Calculated properties

Within DFT-HSE06, Cs1 Te2 Y1 [Cmcm, #63] is found to have a theoretical bandgap energy of 2.06 eV.

Within TASK, the (1 1 0) facet of half-Heusler HfPtPb (9.1-Å-thick slab) is found to have a vacuum work function of 3.58 eV.

double perovskite strontium aluminum tantalate [Fm-3m, #225] was studied in mTASK, where its theoretical largest spacing between adjacent energy levels near the Fermi level equals 4.884 eV and its theoretical energy separation between the highest filled and lowest empty states equals 4.884 eV.

A neutral Sc vacancy (site 4 of 4) in Sc6CoAg2 [Amm2] (27-atom cell, from the pure elements) was studied in PET-MAD-S 1.6 (machine-learned potential), where its energy of formation equals 1.64 eV.

Ge4 Hf3 Pd4 Zr1 [Cm, #8] was studied in DFT-HSE06, where its theoretical bandgap energy equals 0.00 eV.

Within DFT-PBEsol, Ir3 Y2 Zr1 [P6<sub>3</sub>/mmc, #194] (remark: without LO-TO splitting) is found to have a highest Γ-point phonon frequency of 245 cm⁻¹.

Within DFT-PBEsol, ScPdAu4 [C2/m] is found to have a density of states N(E) averaged over approximately E<sub>F</sub> ± 0.2 eV of 0.433 states/eV per atom, a polycrystalline shear modulus in the Voigt-Reuss-Hill approximation of 46.05 GPa, a Hill Young's modulus E<sub>H</sub> of 126.3 GPa, a ν<sub>VRH</sub> of 0.371, a polycrystalline longitudinal sound velocity of 3.812 km s⁻¹ and a speed of sound (shear waves, polycrystal) of 1.724 km s⁻¹.

Within DFT-HSE06, the (0 0 1) facet of Br4 Cl2 Hf1 In2 [C2/m, #12] (11.9-Å-thick slab) is found to have a conduction band minimum below the vacuum level of 3.24 eV.

Within DFT (LDA), the (1 1 0) facet of inverse Heusler Fe<sub>2</sub>CoSi [F-43m, #216] (7.8-Å-thick slab) is found to have a vacuum work function of 5.16 eV.

Within BEEF-vdW, a neutral Hf vacancy defect (VHf) in C3 Hf2 O1 Zr2 [R-3m, #166] (supercell size: 32 atoms) is found to have a density of states N(E) averaged over approximately E<sub>F</sub> ± 0.4 eV of 0.183 states/eV per atom.

Within vdW-DF2, Sb substituting for Se in MgCd5S5Se [P3m1] (1 in 4) (remark: doubtful: the moment doesn't fit the electron count, so bands are partly filled on this k-mesh) is found to have a total magnetization of the cell of 0.556 μ_B and a maximum site-projected spin moment of 0.252 μ_B.

Within r2SCAN+rVV10, a neutral Ca vacancy defect (VCa) in Ca1 Ge3 S4 [Pm, #6] (32-atom simulation cell, with respect to the elemental phases) (remark: doubtful: it includes the strain energy of another functional's geometry) is found to have an energy of formation of 5.33 eV.

Cd1 Hg1 Mg1 S4 Zn1 [Pm, #6] was studied in MACE-MPA-0 (machine-learned potential), where its compression modulus equals 55 GPa.

Within DFT-r2SCAN, Ir1 Si1 Te1 [P2<sub>1</sub>/c, #14] is found to have a ΔH<sub>f</sub> of -0.56 eV atom⁻¹.

A Mo-for-Al substitution (MoAl) in double perovskite strontium aluminum niobate (1/4 substitution) was studied in vdW-DF-cx, where its total magnetization of the cell equals 2.994 μ_B and its maximum site-projected spin moment equals 1.728 μ_B.

A neutral Ru antisite on the Pt site (RuPt) in Ag1 Pt1 Ru2 [Cm, #8] (36-atom simulation cell, with respect to the elemental phases) was studied in DFT-PBEsol, where its energy of formation equals 0.57 eV.